DFT results

Crystal, Theory, Remark, lg(k_fwd/s⁻¹) at 200 °C, lg(k_fwd/s⁻¹) at 300 °C, lg(k_fwd/s⁻¹) at 400 °C, "log10 of the reverse rate constant in s⁻¹ at 300 °C, per site at unit coverages"
dissociation of adsorbed CHNH into adsorbed HCN and H on Mo(110), harmonic transition-state theory on rev-vdW-DF2, this method missed its lab check on barriers, 3.7, 5.4, 6.6, -1.6
dissociation of adsorbed CHNH2 into adsorbed CNH2 and H on Ru(0001), harmonic transition-state theory on r²SCAN+rVV10//rev-vdW-DF2, the same calculation in rev-vdW-DF2 missed its lab check on barriers, 13.0, 13.1, 13.1, 5.5